First-principles data

We ran HISS on missing O atom near the interface of amorphous Al2O3 with amorphous SiO2 (4.4 Å into the amorphous Al2O3 from interface 1, at a site bonded to 3 Al) (remark: one site in one model; shallow levels aren't counted; a lower structure may be missing) and found that its preferred charge state for a Fermi level at the valence band top of amorphous Al2O3 is 2 e and its charge state of lowest formation energy at the conduction band minimum of amorphous Al2O3 is -2 e. We ran LAK + Boltzmann transport on Al-terminated θ-CuAl2(110) under a thin melt-quenched Ru layer (layer of 30 atoms per nm², mean of 2 samples, cut with its top layer 1.35 Å above the next (Al) layer, termination variant 1, 163 Å² surface cell) (remark: the same calculation in r2SCAN missed its lab check on pure metals; a learned potential made the layer; so thin a layer can crystallize, which makes the result depend on the cell) and found that its diffuse scattering fraction 1 - p (0 for specular scattering) is 0.891, its thickness-normalized surface resistivity contribution, Δρ·t per surface, thick film, current-direction average is 11.98 μΩ cm nm, its (ρ − ρ_bulk)·d per surface of a thick film, current parallel to [001] is 11.34 μΩ cm nm and its (ρ − ρ_bulk)·d per surface of a thick film, current parallel to [1-10] is 12.61 μΩ cm nm.